crystal	symmetry	system	functional	result
FePt3Ga	C2/c	(100) surface, 6.5 Å film	r²SCAN+rVV10	density of states within about 0.2 eV of the Fermi energy 0.455 states/eV per atom; largest local spin magnetic moment μ_spin 3.528 μ_B
tetragonal AgCu2	I4/mmm	-	DFT (PBEsol)	density of states within about 0.2 eV of the Fermi energy 0.289 states/eV per atom; average electron speed at the Fermi level 10.31 10⁵ m/s